DFT results

When the gas-phase dissociative electron attachment e⁻ + GaMe3(SMe2) → GaMe2(SMe2)⁻ (as loosely held pieces) + CH3 is calculated with PBE0-D3(BJ)//ωB97X-D3(BJ) (remark: not checked against measurements), the thermochemical threshold energy at 0 K is 2.55 eV.
When the gas-phase DEA reaction CHCl2Br + e⁻ → CHCl2 + Br⁻ is calculated with r2SCAN-D4//ωB97X-D3(BJ) (remark: not checked against measurements), the thermochemical threshold energy at 0 K is -0.98 eV.
When the gas-phase dissociative electron attachment e⁻ + Zn(OtBu) → Zn + OtBu⁻ is calculated with PBE0-D3(BJ)//ωB97X-D3(BJ) (remark: not checked against measurements), the thermochemical threshold energy at 0 K is -0.44 eV.
When the gas-phase dissociative ionization e⁻ + B(SiMe3)Cl2 → BCl2 + SiMe3⁺ + 2 e⁻ is calculated with CCSD(T)//ωB97X-D3(BJ) (remark: not checked against measurements), the thermochemical threshold energy at 0 K is 10.12 eV.
When the gas-phase dissociative ionization e⁻ + GeCl2(thf) → GeCl(thf)⁺ + Cl + 2 e⁻ (thf: tetrahydrofuran) is calculated with B2GP-PLYP-D3(BJ)//ωB97X-D3(BJ) (remark: not checked against measurements), the thermochemical threshold energy at 0 K is 9.96 eV.
We ran PBE0-D3(BJ)//ωB97X-D3(BJ) on the gas-phase dissociative electron attachment e⁻ + Mo(EtCp)(NO) → Mo(EtCp)⁻ + NO (remark: not checked against measurements; a ground state's spin is unsure) and found that its thermochemical threshold energy at 0 K is 2.64 eV.
When the gas-phase dissociative ionization e⁻ + SiEtF3 → SiF3⁺ + C2H5 + 2 e⁻ is calculated with PBE0-D3(BJ)//ωB97X-D3(BJ) (remark: not checked against measurements), the thermochemical threshold energy at 0 K is 13.24 eV.
We ran PBE0-D3(BJ)//ωB97X-D3(BJ) on the gas-phase dissociative electron attachment e⁻ + MeCN → CN + CH3⁻ (parent molecule: acetonitrile) (remark: not checked against measurements) and found that its thermochemical threshold energy at 0 K is 5.48 eV.
We ran PBE0-D3(BJ)//ωB97X-D3(BJ) on the gas-phase dissociative electron attachment e⁻ + AlH2F → AlH2⁻ + F (remark: not checked against measurements) and found that its thermochemical threshold energy at 0 K is 5.53 eV.
We ran ωB97M-V//ωB97X-D3(BJ) on the gas-phase ion-pair formation e⁻ + SnMe3(SMe) → SnMe2(SMe)⁺ + CH3⁻ + e⁻ (remark: not checked against measurements) and found that its thermochemical threshold energy at 0 K is 9.17 eV.
When the gas-phase dissociative electron attachment e⁻ + Nb(NMe2) → Nb + NMe2⁻ is calculated with r2SCAN-D4//ωB97X-D3(BJ) (remark: not checked against measurements), the thermochemical threshold energy at 0 K is 2.94 eV.
When the reaction SiH3Br(g) + e⁻ → SiH3⁺(g) + Br⁻(g) + e⁻ is calculated with ωB97M-V//ωB97X-D3(BJ) (remark: not checked against measurements), the thermochemical threshold energy at 0 K is 8.65 eV.
When the gas-phase dissociative ionization e⁻ + Ru(C6H6)(chd) → Ru(chd)⁺ + C6H6 + 2 e⁻ (chd: 1,3-cyclohexadiene) is calculated with ωB97M-V//ωB97X-D3(BJ) (remark: not checked against measurements), the thermochemical threshold energy at 0 K is 9.09 eV.
When the gas-phase dipolar dissociation e⁻ + Si5H12 → Si(SiH3)3⁻ + SiH3⁺ + e⁻ is calculated with r2SCAN-D4//ωB97X-D3(BJ) (remark: not checked against measurements), the thermochemical threshold energy at 0 K is 8.87 eV.
We ran r2SCAN-D4//ωB97X-D3(BJ) on the gas-phase ion-pair formation e⁻ + Si(allyl)H3 → Si(allyl)H2⁺ + H⁻ + e⁻ (remark: not checked against measurements) and found that its thermochemical threshold energy at 0 K is 9.57 eV.
We ran PBE0-D3(BJ)//ωB97X-D3(BJ) on the gas-phase dissociative ionization e⁻ + H2O2 → HO2⁺ + H + 2 e⁻ (parent molecule: hydrogen peroxide) and found that its thermochemical threshold energy at 0 K is 14.57 eV.